DFT results

(101) surface of α-cristobalite SiO₂ at a coverage of 4.9 OCH₃ nm⁻², reaction C-H* + RuO4 → C-(RuO4·H)*, supercell area of 1.63 nm² by optB88-vdW//r2SCAN+rVV10 (remark: not checked against measurements) => reaction energy from the separated reactants to the adsorbed products, with the surface annealed -1.47 eV
bare Cu(111), reaction [C4H9S]* + Ta(NtBu)(NMe2)3 → NMe2* + [C4H9S]Ta(NtBu)(NMe2)2* (Ta(NtBu)(NMe2)3 = (tert-butylimido)tris(dimethylamido)tantalum) at a full inhibitor layer of butanethiol (bound by BuSH → C4H9S* + ½ H2; 6.1 per nm²), less one molecule per cell,, 1.48 nm² cell by rev-vdW-DF2//r2SCAN+rVV10 (remark: not checked against measurements; a product has no bond to the surface, and might desorb; a surface atom is drawn up, over an unknown barrier) => E(adsorbed products) − E(separated reactants) 1.58 eV, energy of the separated products relative to the separated reactants 3.58 eV
clean tungsten (110) surface, reaction C2H5S* → C2H5* + S* at a full inhibitor layer of diethyl disulfide (bound by Et2S2 → 2 C2H5S*; 2.7 per nm²), supercell area of 1.48 nm² by r2SCAN+rVV10 (remark: this method missed its lab check on layers' densities and losses; the products may lie far above their lowest places) => ΔE_rxn to the adsorbed products -0.80 eV
amorphous MoO3 with 4.1 OH per nm² (a model of molybdenum's native oxide), reaction O-[C3H9Si]* + MoCl5 → O-MoCl4* + [C3H9Si]Cl at a full inhibitor layer of (dimethylamino)trimethylsilane (bound by SiMe3(NMe2) + H* → SiC3H9* + C2H7N; 2.7 per nm²), 1.46 nm² cell by optB88-vdW//r2SCAN+rVV10 (remark: not checked against measurements; one patch of a glass that a learned potential made) => E(adsorbed products) − E(separated reactants) 0.16 eV, energy of the separated products relative to the separated reactants 0.07 eV
H-terminated Ge(100)-(2×1), one H per surface dimer atom, reaction AsH3 → AsH2* + H*, supercell area of 1.28 nm² by r2SCAN+rVV10 (remark: not checked against measurements) => E(adsorbed products) − E(separated reactants) 0.34 eV
a-HfO₂ with an OH site density of 6.7 sites/nm², reaction O-H* + HfCp(OMe)3 → O-Hf(C5H5)(OMe)2* + MeOH (HfCp(OMe)3 = (cyclopentadienyl)trimethoxohafnium) at a full inhibitor layer of acetic acid (bound by AcOH + OH* → C2H3O2* + H2O; 6.7 per nm²), less one molecule per cell,, supercell area of 1.19 nm² by r2SCAN+rVV10 (remark: not checked against measurements; one patch of a glass that a learned potential made; other bonds change too) => energy of the separated products relative to the separated reactants -0.32 eV
pristine TiN(100), reaction [C4H4N]* + Mo(CO)6 → [C4H4N]Mo(CO)5* + CO at a full inhibitor layer of pyrrole (bound by pyrrole → C4H4N* + ½ H2; 3.9 per nm²), supercell area of 1.78 nm² by optB88-vdW//r2SCAN+rVV10 (remark: not checked against measurements; other bonds change too) => E(adsorbed products) − E(separated reactants) 0.14 eV, energy of the separated products relative to the separated reactants 0.17 eV
clean ruthenium (0001) surface, reaction Hf(NMe2)4 → C8H23HfN4* + H* (by C-H scission; Hf(NMe2)4 = tetrakis(dimethylamido)hafnium) at a full inhibitor layer of CF3C2H4SH (bound by CF3C2H4SH → C3H4SF3* + ½ H2; 5.7 per nm²), less one molecule per cell,, supercell area of 1.57 nm² by optB88-vdW//r2SCAN+rVV10 (remark: not checked against measurements; a product has no bond to the surface, and might desorb; the reference layer relaxed to a lower form) => E(adsorbed products) − E(separated reactants) -0.08 eV
amorphous WO₃ with an OH density of 4.1 nm⁻², as a model of native W oxide, reaction O-H* + Hf(NMe2)4 → O-Hf(NMe2)3* + HNMe2 (Hf(NMe2)4 = tetrakis(dimethylamido)hafnium) at a full inhibitor layer of 3-hexyne (bound by hexyne + H* → C6H11*; 2.7 per nm²), less one molecule per cell,, supercell area of 1.46 nm² by optB88-vdW//r2SCAN+rVV10 (remark: not checked against measurements; one patch of a glass that a learned potential made; other bonds change too) => E(adsorbed products) − E(separated reactants) -1.68 eV, energy of the separated products relative to the separated reactants -0.77 eV
hydroxylated hexagonal La₂O₃(0001) slab with a surface OH concentration of 10.0 nm⁻², reaction MoCl5 → MoCl4* + Cl* at a full inhibitor layer of aniline (bound by aniline + OH* → C6H6N* + H2O; 3.3 per nm²), less one molecule per cell,, supercell area of 1.20 nm² by r2SCAN+rVV10 (remark: not checked against measurements; a product has no bond to the surface, and might desorb; a surface atom is drawn up, over an unknown barrier; other bonds change too; the slab has a lower form; the surface has many forms, and lower ones may exist) => E(adsorbed products) − E(separated reactants) -3.61 eV
AlN(0001) with its topmost Al atoms 75% NH₂-capped and 25% NH₃-capped, following MoOCl₄ chemisorption via N-H* + MoOCl₄ → N-MoOCl₃* + HCl, reaction MoOCl3* + H2 → MoHCl3(OH)*, supercell area of 1.00 nm² by HSE06-D3(BJ)//r2SCAN+rVV10 (remark: not checked against measurements; the polar slab has an unscreened field; the precursor's own reaction is doubtful) => E(adsorbed products) − E(separated reactants) 0.33 eV
amorphous Al2O3 with 7.2 OH per nm², reaction O-[C8H11O2Si]* + MoO2Cl2 → O-MoOCl2(O[C8H11O2Si])* at a full inhibitor layer of trimethoxy(phenyl)silane (bound by SiPh(OMe)3 + H* → SiC8H11O2* + CH4O; 1.8 per nm²), 1.11 nm² cell by optB88-vdW//r2SCAN+rVV10 (remark: not checked against measurements; one patch of a glass that a learned potential made; the slab has a lower form) => E(adsorbed products) − E(separated reactants) -1.10 eV